Computed values

r²SCAN+U gives PbTi2O6 (space group C2/m) a shear modulus of 66 GPa and a Young's modulus of 173 GPa. r²SCAN predicts that Sr2Cu5Al5 (space group Amm2) has a density of 4.76 g/cm³, an energy above competing phases of 40 meV/atom, a cohesive energy of 3.70 eV/atom and a states at Fermi level of 0.33 per eV per atom.